Simulation summary

crystal; symmetry; case; method; result
KFeSe2; C2/c, #15; (001) in-plane biaxial strain of -1%; r2SCAN; "a 7.290 Å; lattice constant b 11.66 Å; unit cell dimension c 5.678 Å; density 3.795 g/cm³; average nearest-neighbour interatomic distance 2.624 Å; shortest bond length from Se to its first coordination sphere 2.357 Å"
Re2SSe3; P3m1, #156; -; PBE+D3(BJ); compression modulus 47 GPa